compound, case, functional, remark, Zr Bader charge [e], Σq_Bader over the ligands [e], outward relaxation of the Zr atom [Å], shortest Zr–surface bond length [Å], number of unbroken bonds between the Zr atom and the surface
fluorinated m-ZrO2(-111) with 18.0 F/nm², "top Zr atom (originally bonded to 6 F; already out on the surface, 6.4 Å from its lattice site) carrying 3 Br (the surface has 3 F fewer), for a reconstructed variant of the surface, lateral cell area 1.33 nm²", r²SCAN+rVV10, "the surface has many rebuilt forms, and lower ones may exist; the surface is metastable, as it has a lower form", 2.44, -1.63, 0.02, 2.20, 3